DFT results

β-gallium oxide (C2/m), F-N pair (F(O)–N(O)), charge +1, spin 1/2, on the O site with 3 Ga at a mean 1.91 Å and the O site with 3 Ga at a mean 1.87 Å, about C1 symmetry, nucleus: Ga with 1 N at 1.93 Å and 4 O at 1.94 to 2.08 Å, 1.93 Å from the atom with the most spin by HSE06 (remark: the isotropic part lacks core polarization) → gallium-69 contact hyperfine constant -134 MHz, anisotropic part (A∥ − a_iso)/2 of the ⁶⁹Ga hyperfine interaction 2.26 MHz